First-principles data

Calculations on CaCu5-type Fe5Y (P6/mmm) with r2SCAN, from the optical spectrum yield a plasma frequency of the Drude term of 4.28 eV.
Calculations on LaFeAl4 (Pmma) with r2SCAN, from the optical spectrum yield a plasma frequency of the Drude term of 1.86 eV.